- tetragonal Ti-Al compound Ti<sub>5</sub>Al<sub>11</sub> (P4mm), neutral aluminum vacancy (site 5 of 7), Ti-rich limit, 32-atom supercell: TM (remark: doubtful: it includes the strain energy of another functional's geometry) ΔE<sub>f</sub> 2.13 eV
- trigonal francium potassium silver telluride FrKAg<sub>2</sub>Te<sub>2</sub> (P-3m1), tellurium-site sulfur, 1 of 8 replaced: HSE06 theoretical widest gap in the density of states around E<sub>F</sub> 1.137 eV, theoretical energy gap between occupied and unoccupied states 1.137 eV
- orthorhombic strontium gold antimonide Sr<sub>2</sub>Au<sub>2</sub>Sb (Immm): mBEEF theoretical band gap 0.00 eV
- orthorhombic V-W-Sn compound V<sub>4</sub>W<sub>4</sub>Sn (Imm2): MS0 (remark: doubtful: it includes the strain energy of another functional's geometry) E<sub>f</sub> -0.01 eV per atom
- ZrSHBr (R3m), sheet, 1 layer: r²SCAN+D3(BJ) E<sub>f</sub> -1.44 eV per atom
- orthorhombic tantalum tungsten arsenide TaW<sub>5</sub>As<sub>6</sub> (Amm2): r²SCAN mean interatomic distance between tantalum and its 5 nearest neighbouring atoms 2.589 Å
- W3GeSi5 (Fmm2), Nb substituting for W (next to 3 Ge and 7 Si), 8.33% Nb: r²SCAN lattice parameter a 4.575 Å, cell length b 13.72 Å, cell parameter along the c axis 7.894 Å, mean distance between the dopant and its 10 nearest neighbours 2.646 Å, atomic volume change ΔΩ/Ω<sub>0</sub> 0.601 %
- ZrSeS (Imma): LDA volume per atom 23.3 Å³ per atom
- Zr4GeP2 (P21/m), neutral H interstitial, 28-atom cell: optB88-vdW N(E) within ~0.4 eV of E<sub>F</sub> 0.471 states/eV per atom
- monoclinic Hf<sub>2</sub>Sn<sub>2</sub>S<sub>5</sub>Se<sub>3</sub> (Pm), sulfur-site chlorine (site 2 of 5), 1 of 10 replaced: HSE06+D3(BJ) (remark: doubtful: it includes the strain energy of another functional's geometry) substitution energy 0.20 eV
- hexagonal lanthanum chromium aluminum sulfide La<sub>3</sub>CrAlS<sub>7</sub> (P6<sub>3</sub>), sulfur-site selenium (site 1 of 3), 1 of 14 replaced: LDA (remark: doubtful: it includes the strain energy of another functional's geometry) substitution energy 0.74 eV
- Ba4BiSe2 (I41/amd), I substituting for Se, 1 in 8: r²SCAN substitution energy 1.41 eV
- orthorhombic Bi<sub>2</sub>S<sub>2</sub>Se (Immm): EV93 (remark: doubtful) direction-averaged optical dielectric constant 13.75, long-wavelength index of refraction (isotropic average) 3.708
- hexagonal cadmium oxide CdO (P6<sub>3</sub>/m), (10-10)-oriented surface, 19.7 Å thick layer: r²SCAN surface energy per unit area 0.88 J/m2; vs experimental value: CdO (Fm-3m): mean surface energy = 0.5 J/m² (rough surface enthalpy from heat of dissolution of powder, heat of solution calorimetry)
- tetragonal Au-Ag-Cu compound Au<sub>3</sub>AgCu<sub>2</sub> (P4/mmm), (1 1 0)-oriented surface, 8.0 Å thick layer: BEEF-vdW (remark: doubtful: it includes the strain energy of another functional's geometry) surface energy per unit area 0.94 J/m2
- monoclinic K-Na-Zn-Sn compound K<sub>3</sub>NaZn<sub>2</sub>Sn<sub>2</sub> (Pm), neutral potassium vacancy (site 3 of 3), periodic cell with 32 atoms: r²SCAN+D3(BJ)-ATM (remark: doubtful: the moment doesn't fit the electron count, so bands are partly filled on this k-mesh) net magnetic moment of the simulation cell (spin only) 0.750 μB, maximum local spin moment 0.071 μB
- tetragonal Fe-Pt-Ni compound Fe<sub>4</sub>Pt<sub>3</sub>Ni (P4/mmm): r²SCAN net spin moment 1.79 μB/atom
- CoCu3Sn6 (P21/c): r²SCAN volume per atom 19.9 Å³ per atom
- tetragonal Mg-Sc-Hf compound MgSc<sub>2</sub>Hf (P4/mmm), neutral hafnium on the magnesium site, periodic cell with 48 atoms: HSE06 N(E) within ~0.4 eV of E<sub>F</sub> 0.784 states/eV per atom
- Zr6AlO (R-3), (11-20) surface, 4.2 Å film: r²SCAN surface energy per unit area 1.98 J/m2
- Ruddlesden-Popper Sr<sub>2</sub>TiO<sub>4</sub>, (0 0 1)-oriented surface, 12.5 Å thick layer: PBEsol ⟨d<sub>NN</sub>⟩ 2.121 Å, film thickness (nucleus to nucleus) 10.21 Å, shortest interatomic contact 1.938 Å
- tetragonal Ta-W-Ru compound Ta<sub>3</sub>W<sub>2</sub>Ru (P4/mmm), (1 1 0)-oriented surface, 9.0 Å thick layer: optB88-vdW (remark: doubtful: it includes the strain energy of another functional's geometry) surface energy per unit area 3.01 J/m2
- trigonal Zr-Rh-Zn compound ZrRh<sub>3</sub>Zn<sub>2</sub> (P-3m1), (10-10)-oriented surface, 7.5 Å thick layer: HSE03 vacuum work function 3.92 eV
- orthorhombic BiF<sub>3</sub>, neutral interstitial hydrogen, periodic cell with 32 atoms: HSE06 theoretical widest gap in the density of states around E<sub>F</sub> 3.333 eV, theoretical energy gap between occupied and unoccupied states 1.762 eV, net magnetic moment of the simulation cell (spin only) 1 μB, maximum local spin moment 0.181 μB